| Formula | System | Theory | Remark | Mean adsorption energy per adsorbate at 0.6 per nm² (negative values mean binding) [eV] | Mean adsorption energy per adsorbate at 1.3 per nm² (negative values mean binding) [eV] | Mean adsorption energy per adsorbate at 1.9 per nm² (negative values mean binding) [eV] | Mean adsorption energy per adsorbate at 2.5 per nm² (negative values mean binding) [eV] |
|---|---|---|---|---|---|---|---|
| adsorbed C6H6 on the (0001) surface of ruthenium | slab area 1.59 × 10⁻¹⁴ cm² per cell | r2SCAN+rVV10//rev-vdW-DF2 | not checked against measurements | -2.84 | -2.68 | -2.55 | -2.39 |